Calculated properties

crystal & symmetry & system & method & remark & density of states within about 0.2 eV of the Fermi level [states/eV per atom] \\
\hline
ordered W0.5Mo0.5Si2 & C2/m, no. 12 & - & DFT (PBE) & - & 0.086 \\
(001)-oriented beta-MnB surface & - & thickness t = 6.1 Å & DFT (PBEsol) & doubtful & 0.752 \\
TiSnSe4 & P2/m, no. 10 & nanosheet, 2L & DFT (PBE) & - & 0.222 \\
(110)-oriented α-LiBi surface & - & thickness t = 4.7 Å & r2SCAN meta-GGA & - & 0.386 \\